{"formula": "otherwise hydrogen-terminated Si(001) 2x1 surface", "case": "reaction SiHCl3(g) → SiCl3* + H* (dissociative adsorption) at neighbouring atoms of two dimers in one row (bare Si and bare Si), 2.36 nm² slab cell", "xc": "HSE06-D3(BJ)//r²SCAN+rVV10", "remark": "not checked against measurements", "adsorption energy of the reactant before it reacts (negative values mean binding) [eV]": -0.54, "E(product) − E(separated reactants) [eV]": -2.87}